compound; symmetry; method; remark; E_form [eV per atom]
NdHI2; R3m, no. 160; MACE-MPA-0+D3(BJ) (machine-learned potential); not the ground state; -1.55